First-principles data

* the reaction Hf(CH3)(Cp)* → Hf(CH3)* + (Cp)* on Si-terminated HfSi(210) (axes b < c < a): RPBE//rev-vdW-DF2 (remark: this method puts whole depositions too far uphill) reaction energy E_rxn, non-interacting separate adsorbates 1.55 eV
* the reaction HI* → H* + I* on Ir(111) precovered with 2.9 PF3 per nm², 1.03 nm² cell: harmonic transition-state theory on rev-vdW-DF2 (remark: this method missed its lab check on clean surfaces' barriers; the saddle is mainly another motion than the bond's breaking) 200 °C forward rate constant, log10(k/s⁻¹) 11.5, 300 °C forward rate constant, log10(k/s⁻¹) 11.7, 400 °C forward rate constant, log10(k/s⁻¹) 11.8, log10 of the reverse reaction rate per site in s⁻¹ at unit coverages and 300 °C -1.7